initially bare Si(111), with adatoms and rest atoms (2×2), after adsorbing 3.9 H per nm², reaction 1/2 H2(g) → H(surface), 1.53 nm² cell | r²SCAN+rVV10 (remark: this method missed its lab check on metals) | ΔEr averaged over coverage from 0 to this value: -0.89 eV | coverage-averaged reaction energy, 2.6 nm⁻² → this coverage: -0.59 eV